Computed values

With r2SCAN-D4//PBE0-D3(BJ), we obtain for the gas-phase reaction AsMe2(NEtMe) → AsMe2 + NEtMe (remark: not checked against measurements) a bond dissociation enthalpy (BDE) at 298 K of 209.8 kJ/mol. With RPBE//rev-vdW-DF2, we obtain for adsorbed HCl on the Al-terminated γ-TiAl(110) surface (remark: the same calculation in rev-vdW-DF2 missed its lab check) an adsorption energy, with more negative values meaning stronger binding of -0.03 eV.